Simulation summary

| Compound | Symmetry | System | Functional | Remark | Result |
|---|---|---|---|---|---|
| unsupported 5-cation-layer ZrO$_{2}$ (101) slab cleaved from the tetragonal P42/nmc phase | - | indexed with a = 3.6 Å, b = 3.6 Å, c = 5.2 Å, 4 × (O → NH) per 45 Å² on each surface | one-shot HSE06 on r²SCAN+rVV10 orbitals and geometries | not checked against measurements; sensitive to the arrangement of H | ionisation energy change ΔIE from the bare film (bulk band-edge reference, two-face average) -1.62 eV |
| O-substituted wurtzite Al$_{0.75}$Sc$_{0.25}$N (anion-site fraction 6.25%) with compensating cation vacancies (cation-site fraction 2.08%) | - | (0001) epitaxial film, +3% biaxial strain, alloy modeled by one Al$_{35}$Sc$_{12}$N$_{45}$O$_{3}$ SQS | r²SCAN+rVV10 | this method missed its lab check | ε$_{∞}$ perpendicular to c 4.73; ε$_{∞}$,∥ 4.91 |
| gaseous IrMeCl3 | - | name: trichloro(methyl)iridium | CCSD(T)//ωB97X-D3(BJ) | not checked against measurements | ionisation energy (vertical) 9.30 eV; first adiabatic ionization energy 8.83 eV; vertical EA 3.06 eV |
| single gas-phase pair of neutral He and Al atoms | - | lowest-lying state found, unrestricted orbitals | scalar-relativistic r²SCAN | - | N↑ − N↓ at 0.05 Å separation 3; N↑ − N↓ at 0.07 Å separation 3; N↑ − N↓ at 0.1 Å separation 3; N↑ − N↓ at 0.125 Å separation 3; N↑ − N↓ at 0.15 Å separation 3; N↑ − N↓ at 0.2 Å separation 3 |
| gas-phase ion-pair formation e⁻ + tBuI → tBu⁺ + I⁻ + e⁻ | - | parent molecule: tert-butyl iodide | PBE0-D3(BJ)//ωB97X-D3(BJ) | not checked against measurements | E$_{th}$ (thermochemical, 0 K) 5.97 eV |
| TaBr adsorbed on the N-terminated (10$\bar{1}$1) surface of ε-TaN | - | - | rev-vdW-DF2 | - | shortest Ta–N bond length between adsorbate and surface 2.00 Å; shortest bond from adsorbate Ta to surface Ta 2.83 Å; adsorbate Ta–Br bond length 2.46 Å |
| a-InGaZnO (In:Ga:Zn = 1:1:2) | - | Zn atom (bonded to 5 O at 1.93 to 2.24 Å), pristine structure from quench run 4 | HSE06 on r²SCAN geometries | such values missed their lab check; a learned potential made the glass | ⁶⁷Zn quadrupole coupling C_Q (eQV_zz/h) 34.7 MHz |
| Cu segregated to the coincidence interface between Mo(110) and Ru(0001) | - | 1.05 nm² of interface per solute atom, supercell with 15:16 surface cells, rotation angle 24.7°, in-plane strains in Ru of 3% and 0.9% | RPBE | not checked against measurements; an idealized interface, with no sites tried inside the Ru | solute segregation energy to the lowest-energy site from a substitutional site in bulk Mo (negative if bound) -0.58 eV |
| the gas-phase ligand exchange Al(CH3)2Cl + Zn(C2H5)2 → Al(C2H5)(CH3)Cl + Zn(C2H5)(CH3) | - | - | ωB97X-D3(BJ) | - | ΔS$_{rxn}$ at 298 K and 1 bar 2.7 J/(mol K); zero-point vibrational energy contribution to the heat of reaction 0.2 kJ/mol |
| gaseous PI3⁻ | - | doublet, anion of: phosphorus triiodide | ωB97X-D3(BJ) | - | length of the shortest bond between central P and ligand I 2.434 Å; longest centre–ligand distance r$_{max}$(P–I) 2.664 Å; min ∠I-P-I 97 deg; maximum I-P-I angle 144 deg |
| substitutional N on the O site in amorphous In-Zn-O (In:Zn = 5:1) | - | oxygen site, original nearest neighbors: Zn 2.07 Å, In 2.16 Å, In 2.19 Å, In 2.33 Å | DFT-HSE06 | a learned potential made the glass; not checked against measurements, and a related check on crystals missed; a single hole may be bound too weakly; one site in one model; includes a lasting rearrangement of the glass | (+/0) level's depth below the conduction band minimum -0.06 eV; (+/0) level relative to the valence band maximum 1.97 eV |
| β-Si3N4(0001) with 6.0 NH2 and 6.0 NH per nm² | - | band of the rock of NH2 bonded to Si (one mode per cell) at the reacting site before the step N-MoCl4* + NH3 → N-MoCl3(NH2)* + HCl (earlier: MoCl5 binds at N-H and loses Cl as HCl; one surface proton had also moved), 1.5 nm² cell | rev-vdW-DF2 | such values missed their lab check in r2SCAN+rVV10; less sure, as it couples to atoms that were held | harmonic vibrational frequency 854 cm⁻¹ |
| Cu | Fm$\bar{3}$m | pair of substitutional fluorine atoms on the Cu sublattice, supercell with 108 lattice sites | PBEsol on rescaled r²SCAN geometries | not checked against measurements; the two sharing one site, which wasn't tried, may be lower; only an order of magnitude, with no vibrational entropy | log₁₀ K$_{pair}$ at 100 °C (dilute-limit equilibrium ratio of pair concentration to the product of isolated-solute concentrations, all per host atom) 5.8; log₁₀ K$_{pair}$ at 400 °C (dilute-limit equilibrium ratio of pair concentration to the product of isolated-solute concentrations, all per host atom) 2.6 |
| gas-phase ion-pair formation e⁻ + InMe2Cl → InMe2⁺ + Cl⁻ + e⁻ | - | - | r²SCAN-D4//ωB97X-D3(BJ) | not checked against measurements | E$_{th}$ (thermochemical, 0 K) 6.62 eV |
| vapor-phase elimination of atomic F from SiF$_{3}$O to give SiOF$_{2}$ | - | - | PBE0-D3(BJ)//ωB97X-D3(BJ) | not checked against measurements | dissociation energy at 0 K 4.19 eV |
| clean Co(0001) surface | - | butanethiol adsorbed, 0.84 nm² slab cell, gas phase at 10 Pa | transition-state theory on rev-vdW-DF2//r²SCAN+rVV10 | this method missed its lab check on desorption | common logarithm of the fraction of sites occupied by the intact molecule at equilibrium at 250 °C, disregarding reactions -0.9 |
| clean Si-Co-Si trilayer-terminated CoSi$_{2}$(111) | - | surface Si atom (bonded to 3 Co and 3 Si, and to Cl and Ta of the adsorbate; level with the adsorbate-free surface's top heavy atom; one of 2 alike) beside intact adsorbed TaCl5, surface coverage 0.91 nm⁻² | r²SCAN+rVV10 | at best metastable, as a reacted form is lower | distance from Si to its nearest bonded Co neighbour 2.24 Å; longest Si–Co bond length 2.32 Å; shortest Si–Si bond 2.56 Å; max. Si-Si bond distance 2.61 Å; length of the Si-Cl bond to the adsorbed species 2.20 Å; length of the Si-Ta bond to the adsorbed species 3.13 Å |
| N2H4* → 2 NH2* on O-precovered Mo(110) (10.7 O/nm²) | - | 1.12 nm² surface supercell | harmonic transition-state theory on RPBE//rev-vdW-DF2 | the layer has a lower arrangement that the search missed | lg(k$_{fwd}$/s⁻¹) at 200 °C 5.1; lg(k$_{fwd}$/s⁻¹) at 300 °C 6.6; lg(k$_{fwd}$/s⁻¹) at 400 °C 7.6; lg(k$_{rev}$/s⁻¹) at 300 °C, site-normalised, unit coverages -13.2 |
| Pt$_{2}$CuIn | P4/mmm | single-crystalline, specularity parameter p = 0, average over crystal orientations | RPBE + a Boltzmann size-effect model | not checked against measurements; its bulk resistivity comes from a calculation that missed its lab check | film resistivity ρ at t = 5 nm, T = 295 K 24.9 μΩ-cm; film resistivity ρ at t = 10 nm, T = 295 K 17.7 μΩ-cm; film resistivity ρ at t = 20 nm, T = 295 K 13.6 μΩ-cm; film resistivity ρ at t = 50 nm, T = 295 K 11.0 μΩ-cm |
| a-InGaZnO (In:Ga:Zn = 3:1:2) | - | O atom (bonded to 3 In and 1 Zn at 1.94 to 2.24 Å), pristine structure from quench run 6 | DFT-r2SCAN | such values missed their lab check; a learned potential made the glass | ¹⁷O quadrupolar coupling constant C_Q 1.95 MHz; asymmetry parameter of the nuclear quadrupole interaction 0.47 |
| Ca/F co-substituted rutile TiO$_{2}$ (1 Ti-site Ca and 2 O-site F per 8 f.u.) | - | lowest-energy config. found, stress σ = 0, s.g. P1 | r²SCAN+rVV10 | not checked against measurements | O character of the VBM 0.96; CBM Ti fraction 0.94; CBM O fraction 0.05 |
| gas-phase dissociation Nb(OMe) → Nb + OCH3 | - | - | CCSD(T)//ωB97X-D3(BJ) | not checked against measurements | dissociation energy at 0 K 4.32 eV |
| Ca and Ti co-doped wurtzite GaN (8.33% and 8.33% of cation sites, respectively) | - | no applied stress, one SQS realization with cell contents Ga$_{40}$Ca$_{4}$Ti$_{4}$N$_{48}$ | DFT-PBEsol | not checked against measurements | unit-cell dimension a 3.242 Å; cell length c 5.210 Å |
| interstitial H near the interface of monoclinic HfO2(001) on amorphous SiO2 | - | 3.4 Å into the amorphous SiO2 from interface 2, bonded to 1 O at charge +1, bonded to 1 Si at charge -1 | DFT-HSE06 | one site in one model; its depth differs with its charge; this method missed its lab check | effective electron correlation energy, U_eff, of the defect in charge state 0 -2.98 eV |
| gaseous Ga(tBu)2 | - | name: bis(tert-butyl)gallium | ωB97M-V without VV10//ωB97X-D3(BJ) | not checked against measurements | orientationally averaged static electronic polarizability 21.6 Å3 |
| gas-phase dissociative electron attachment e⁻ + ZrCl3(Me-amd) → ZrCl3 + Me-amd⁻ | - | Me-amd: N,N'-dimethylacetamidinato | PBE0-D3(BJ)//ωB97X-D3(BJ) | not checked against measurements | E$_{th}$ (thermochemical, 0 K) 3.06 eV |
| wurtzite Al0.67Sc0.33N with La on 8.33% of the cation sites | - | (0001) film at +2% biaxial strain, one quasi-random Al28Sc16La4N48 cell | DFT-PBEsol | not checked against measurements | static dielectric constant perpendicular to c at fixed strain 12.11; ε$_{33}$^S (static) 18.05 |
| interstitial H in amorphous Ga-Zn oxide (Ga:Zn = 1:1) | - | 162-atom sample no. 5 | DD-PBE0 + transition-state theory with r²SCAN prefactors | a learned potential made the glass; the activation energy is too high, to judge by measurements | activation energy for defect diffusion (charge +1, 100–400 °C) 1.00 eV; log10 of the pre-exponential factor of the diffusion coefficient in cm²/s, q = +1, from 100 to 400 °C -2.2 |
| 4H-SiC | - | defect pair of a fluorine-for-carbon substitution and a titanium-for-silicon substitution, 4H structure, charge state +3, defect point group C1 | DFT-r2SCAN | - | shortest F–Si bond length at the defect 1.908 Å; total spin magnetic moment 0 Bohr magnetons |
| H_O in a-GaZnO (Ga:Zn = 1:2) | - | mean across sites | DFT-HSE06 | a learned potential made the glass; not checked against measurements; the RPA puts such levels lower in energy; some of its traps are shallow in r2SCAN, and may ionise in a larger cell | (+/−) level's depth below the conduction band minimum -0.36 eV; energy separation E$_{C}$ − E$_{T}$ for the +1/-1 transition, each charge state having made any downhill hop -0.44 eV |
| calcium-doped ZrO$_{2}$, antipolar orthorhombic phase (Pbca), 3.12% of cation sites doped, 1.56% of oxygen sites vacant as compensation | - | epitaxially strained to the (001) plane of the polar phase at +2% biaxial strain, in its own lowest-energy orientation, single Zr$_{31}$CaO$_{63}$ SQS | DFT (LDA) | not checked against measurements | min(a$_{pc}$, b$_{pc}$, c$_{pc}$) 4.913 Å; length of the middle pseudocubic axis 5.120 Å; longest pseudocubic lattice parameter 5.318 Å |
| gaseous SnFI2 | - | name: fluorodiiodotin | PBE0-D3(BJ)//ωB97X-D3(BJ) | not checked against measurements | ionisation energy (vertical) 8.80 eV; first adiabatic ionization energy 8.21 eV; adiabatic EA 3.85 eV |